| Crystal | Space group | Case | Functional | Remark | Result |
|---|---|---|---|---|---|
| NaHTe | P4/nmm | - | r2SCAN+D3(BJ) | - | hole mass (harmonic mean over directions) 0.846 m_e; median energy of the optical transitions 5.936 eV |
| Ba2InGaO5 | Cm | under biaxial strain of +1% in the (001) plane | DFT-r2SCAN | - | hole mass (harmonic mean over directions) 3.679 m_e; energy relative to the unstrained cell 1.411 meV/atom; mean in-plane stress, positive in tension 1.507 GPa |
| KLiCd3O4 | Cm | - | DFT-PBEsol | - | hole mass (harmonic mean over directions) 0.706 m_e |
| C4H12Si | Pnma | - | r2SCAN+D3(BJ) | - | hole mass (harmonic mean over directions) 2.160 m_e |
| cesium tetrachloromanganate(II) | I4/mmm | - | DFT-HSE06 | not the ground state | hole mass (harmonic mean over directions) 0.645 m_e; shear modulus (Hill average) 8.51 GPa; Young's modulus (Hill average) 22.10 GPa; elastic constant C11 34.18 GPa; elastic constant C12 10.22 GPa; elastic constant C13 10.89 GPa |
| Li10SiP2Se12 | P42mc | +1% uniaxial strain along [100] | r2SCAN+D3(BJ) | doubtful | hole mass (harmonic mean over directions) 2.222 m_e |
| CBrN | I4mm | - | N12 | doubtful | hole mass (harmonic mean over directions) 1.849 m_e |
| In5GaP6 | P3m1 | - | DFT-PBEsol | - | hole mass (harmonic mean over directions) 0.149 m_e |
| C12H8AuN5O3 | C2 | - | r2SCAN+D3(BJ)-ATM | doubtful | hole mass (harmonic mean over directions) 2.385 m_e |
| C18H14O2Se2 | P-1 | under biaxial strain of +1.5% in the (010) plane | r2SCAN+rVV10+SOC | doubtful | hole mass (harmonic mean over directions) 1.682 m_e |
| Mg4Sb2S | I4/mmm | - | DFT-r2SCAN | - | hole mass (harmonic mean over directions) 0.324 m_e |
| RaP2O6 | P-31m | - | DFT-PBEsol | doubtful | hole mass (harmonic mean over directions) 2.389 m_e |
| C3H5N9 | P-1 | under biaxial strain of -1% in the (001) plane | r2SCAN+D3(BJ) | doubtful | hole mass (harmonic mean over directions) 5.362 m_e |
| SiO2 | P6322 | - | optB86b-vdW | - | hole mass (harmonic mean over directions) 1.724 m_e |
| Sc2H2FBr3 | P3m1 | - | rev-vdW-DF2 | doubtful: two programs disagree under rev-vdW-DF2 | hole mass (harmonic mean over directions) 1.460 m_e |
| LiAlSiS4 | I-4 | - | DFT-HSE06 | doubtful | hole mass (harmonic mean over directions) 1.526 m_e |
| hafnium oxide | Pbcn | - | DFT-HSE06 | doubtful | hole mass (harmonic mean over directions) 3.276 m_e |
| elpasolite cesium silver bismuth bromide | - | under biaxial strain of +2.4% in the (001) plane | DFT-PBEsol | - | hole mass (harmonic mean over directions) 0.325 m_e; energy relative to the unstrained cell 5.269 meV/atom; mean in-plane stress, positive in tension 0.955 GPa |
| SrGe2I6 | C2/m | -2% biaxial strain in the (001) plane | DFT (LDA) | doubtful | hole mass (harmonic mean over directions) 0.793 m_e |
| KNbS2 | P-6m2 | - | DFT-PBEsol | - | hole mass (harmonic mean over directions) 0.494 m_e; shear modulus (Hill average) 49.24 GPa; Young's modulus (Hill average) 121.9 GPa; elastic constant C11 147.4 GPa; elastic constant C12 51.07 GPa |
| Mg2LaTaO6 | R-3 | [11-20] axis strained uniaxially by +1% | DFT-HSE06 | doubtful | hole mass (harmonic mean over directions) 2.505 m_e |
| Al2TaPO8 | Cmmm | under 6 GPa | DFT-PBEsol | - | hole mass (harmonic mean over directions) 1.779 m_e |
| LuHBrI | P-3m1 | - | MS-B86bl | - | hole mass (harmonic mean over directions) 0.969 m_e |
| Mg4SiGe3P2As6 | P1 | +1.5% uniaxial strain along [001], other dimensions held | DFT-r2SCAN | - | hole mass (harmonic mean over directions) 0.244 m_e; energy relative to the unstrained cell 1.735 meV/atom; uniaxial stress, positive in tension 1.617 GPa |